Computed values

Formula  Space group  System  Method  Remark  Surface energy [J/m^2]  experimental value
Bi-I(0001) slab  -  3.9 Å film  LDA  doubtful: it includes the strain energy of another functional's geometry  0.3  Bi (phase not stated): mean surface energy = 0.5 J/m² (513 K)
CoTi(110) slab  Pm-3m, No. 221  4.1 Å film  PET-OMat-S (machine-learned potential)  -  1.7  -
CoNi<sub>2</sub>Si<sub>6</sub>(100) slab  Immm, No. 71  3.8 Å film  GGA-PBE  -  1.4  -
fcc H<sub>3</sub>La(110) slab  -  11.7 Å film  r²SCAN  -  0.8  -
CCs<sub>2</sub>GeS(11-20) slab  P-6m2, No. 187  5.3 Å film  PET-OMAD-S (machine-learned potential)  -  -0.4  -
MgSe<sub>2</sub>Zn(11-20) slab  R3m, No. 160  8.1 Å film  LDA  -  0.5  -
Al2Cu  Cmcm  (010) surface, 5.8 Å film  GGA-PBEsol  -  1.3  -
TiTaGe2Si2  C2  (100) surface, 8.5 Å film  GGA-PBEsol  -  1.9  -
Pt2Rh  P-3m1  (0001) surface, 6.8 Å film  GGA-PBEsol  doubtful: it includes the strain energy of another functional's geometry  1.8  -
Al<sub>2</sub>Li<sub>3</sub>(0001) slab  R-3m, No. 166  9.4 Å film  GGA-PBE  -  1.9  -
CuHf<sub>2</sub>Pt(110) slab  P4/mmm, No. 123  7.0 Å film  GGA-PBE  -  1.6  -
γ-CuI  F-43m  (110) surface, 19.0 Å film  GGA-PBEsol  -  0.2  -
O<sub>4</sub>SnW(110) slab  I4<sub>1</sub>md, No. 109  9.5 Å film  r²SCAN  doubtful  -0.4  -
HfN<sub>2</sub>Ti(100) slab  P4/nmm, No. 129  7.8 Å film  PET-OMAD-S (machine-learned potential)  -  2.8  -
NiPdSeTe(11-20) slab  P3m1, No. 156  5.9 Å film  LDA  doubtful: it includes the strain energy of another functional's geometry  0.7  -
BaBiSr(100) slab  I4/mmm, No. 139  10.2 Å film  LDA  doubtful: it includes the strain energy of another functional's geometry  0.6  -